Q: What does HSE06 (relaxed in HSE06) give for interstitial H in amorphous In-Sn-Zn-O with an In:Sn:Zn atomic ratio of 4:1:1 (averaged across samples) (remark: a learned potential made the glass; not checked against measurements; the RPA puts such levels lower in energy; some of its traps are shallow in r2SCAN, and may ionise in a larger cell)?
A: The thermodynamic (+1/-1) level measured downwards from the conduction band minimum, with the site optimized separately for each charge state is -0.95 eV.

Q: What does HSE06 give for amorphous tin zinc oxide (Sn:Zn = 1:2 in atomic ratio) with interstitial hydrogen (simulation cell of 154 atoms, sample ID 1) (remark: a learned potential made the glass; not checked against measurements; the RPA puts such levels lower in energy)?
A: The (+1/-1) transition level below the conduction band minimum (most stable site for each charge state, hydride only for charge -1) is -0.79 eV and the thermodynamic (+1/-1) level measured downwards from the conduction band minimum, with the site optimized separately for each charge state is -0.46 eV.

Q: What does HSE06 give for Ge on Al's site in ScAl7N8 (Cm) (an ordered alloy, on the 2a site with 4 N neighbours at a mean 1.91 Å) (remark: a charge may not be stable; the host's gap may be too narrow; this method missed its lab check)?
A: The (3−/−) defect level below the bottom of the conduction band is 0.04 eV.

Q: What does DD-PBE0 give for an H-occupied O vacancy in amorphous In-Ti oxide with In:Ti = 5:1 (site average) (remark: a learned potential made the glass; not checked against measurements; single trapped electrons weren't searched, and may be lower in hybrids; some of its traps are shallow in r2SCAN, and may ionise in a larger cell; leaves out sites that trap nothing; at some sites another trap is over 1 eV lower)?
A: The (−/+) defect level below the bottom of the conduction band is -0.47 eV and the E_CBM − ε(+1/-1), with any energy-lowering hop made in each charge state is -0.56 eV.

Q: What does HSE06 give for amorphous gallium tin oxide (Ga:Sn = 1:1 in atomic ratio) with interstitial hydrogen (site average) (remark: a learned potential made the glass; not checked against measurements; the RPA puts such levels lower in energy; some of its traps are shallow in r2SCAN, and may ionise in a larger cell)?
A: The (−/+) defect level below the bottom of the conduction band is -0.46 eV and the E_CBM − ε(+1/-1), with any energy-lowering hop made in each charge state is -0.44 eV.

Q: What does HSE06 give for Cl-doped amorphous In-Ga-O (one Cl_O, In:Ga = 1:5) (site average) (remark: a learned potential made the glass; not checked against measurements; some of its traps are shallow in r2SCAN, and may ionise in a larger cell)?
A: The (−/+) defect level below the bottom of the conduction band is -0.53 eV.

Task: estimate the DD-RSH-CAM result for tin incorporated on the molybdenum sublattice in 2H-MoS2.
Answer: (2−/−) defect level below the bottom of the conduction band 0.44 eV

Task: estimate the HSE06 (relaxed in HSE06) result for amorphous indium zinc oxide (In:Zn = 1:3 in atomic ratio) with interstitial oxygen (at a site where it rests at charge 0 as a peroxide ion, with O bonded to Zn at 2.01 Å, Zn at 2.09 Å, In at 2.21 Å, and O bonded to Zn at 1.97 Å, In at 2.15 Å) (remark: a learned potential made the glass; not checked against measurements, and a related check on crystals missed; the RPA puts such levels lower in energy; one site in one model).
Answer: (2−/0) defect level below the bottom of the conduction band 0.47 eV